Calculated properties

MgCd2Zn4O7 (Cm), ε_biax = -0.5% in the (001) plane
functional: PBE0
calculated lowest direct band-gap energy E_dir: 3.151 eV
E(ε) − E(0): 0.417 meV atom⁻¹
mean biaxial stress (tension positive): -1.228 GPa

Y6InBiCO (F-43m)
functional: HSE12
bulk elastic modulus: 84 GPa

ordered Al1.75In0.25O3 (Pm)
functional: PBEsol
remark: without LO-TO splitting
highest optical phonon frequency at Γ: 890 cm^-1

K2AgSbO4 (I-4), ε_biax = -2% in the (001) plane
functional: LDA
E(ε) − E(0): 3.460 meV atom⁻¹
mean biaxial stress (tension positive): -1.429 GPa

BaScIn2 (P4/mmm)
functional: PBEsol
formation enthalpy: -0.4 eV/atom

CdZn2Ga (P4/mmm), lattice fixed to that of AuZn2Ga
functional: vdW-DF3-opt1
electronic density of states near the Fermi level (within about 0.2 eV): 0.256 states/eV per atom

ScMnRh2 (P4/mmm)
functional: HSE12s
electronic density of states near the Fermi level (within about 0.4 eV): 0.285 states/eV per atom
spin polarisation of the electronic states near the Fermi level: -26.79 %
largest local magnetic moment (spin contribution): 4.439 μB

Cr5MoSi2 (P-4m2)
functional: BEEF-vdW
electronic density of states near the Fermi level (within about 0.4 eV): 0.723 states/eV per atom
alloy formation enthalpy from the Pm-3n parent compounds Mo3Si and Cr3Si: 38.77 meV atom⁻¹